Calculated properties

crystal; case; theory; remark; result
otherwise clean Si(001)-2×1 with one Ge atom at the nearest like top-layer site not bonded to the site; "reaction GeH3* → GeH2* + H* (decomposition of an adsorbed fragment; the group's H moves to a surface Si atom that is three or more bonds from its site, and its Ge atom bonds to a surface Ge atom that is two bonds from its site) at the two atoms of one dimer (Si-GeH3 and Si-H), 2.36 nm² cell"; transition-state theory on RPBE//r2SCAN+rVV10; "r2SCAN+rVV10 missed its lab check on barriers; a bare dimer is flat rather than buckled in some state; a lower path may exist; a spin crossing wasn't calculated; a structure isn't fully relaxed"; "log10 of the rate constant of crossing the barrier in s⁻¹ (400 °C) 6.7; log10 of the rate constant of crossing the barrier in s⁻¹ (600 °C) 8.1; log10 of the rate constant of crossing the barrier in s⁻¹ (800 °C) 9.0; log10 of the rate constant of crossing the barrier in s⁻¹ (1000 °C) 9.6"
otherwise H-passivated Si(001)-2×1 surface with non-rebonded SB steps; reaction SiH2Cl2(g) → SiH2Cl* + Cl* (dissociative adsorption) at two neighbouring atoms of a step's edge (bare Si and bare Si), 4.73 nm² cell; transition-state theory on rev-vdW-DF2//r2SCAN+rVV10; "r2SCAN+rVV10 missed its lab check on barriers; a spin crossing wasn't calculated"; "log10 of the rate constant of crossing the barrier in s⁻¹ (from the adsorbed state, 800 °C) 11.5; log10 of the rate constant of crossing the barrier in s⁻¹ (from the adsorbed state, 1000 °C) 11.6"
amorphous SiO2 surface with an OH density of 4.1 nm⁻²; "reaction O-H* + O-MoCl4* → (O)2MoCl3* + HCl (later ligand exchange; following O-H* + MoCl5 → O-MoCl4* + HCl; the grafted Mo is bonded to one O and one OH of the surface), 1.45 nm² cell"; transition-state theory on HSE06-D3(BJ)//r2SCAN+rVV10 with a ωB97M-V cluster correction; "r2SCAN+rVV10 missed its lab check on barriers; a higher saddle may lie on the way; one patch of a glass that a learned potential made; the products lie above the transition state"; "log10 of the rate constant of crossing the barrier in s⁻¹ (100 °C) 4.7; log10 of the rate constant of crossing the barrier in s⁻¹ (200 °C) 6.3; log10 of the rate constant of crossing the barrier in s⁻¹ (300 °C) 7.3; log10 of the rate constant of crossing the barrier in s⁻¹ (400 °C) 8.0"